At the DFT-r2SCAN level, Ca2NaKCl6 in R3 shows a net spin moment of 0.0 μB/atom.
At the DFT-r2SCAN level, HoCrO4 in I41/a (remark: 4f moments left out; the magnetic order is undecided) shows a net spin moment of 0.2 μB/atom.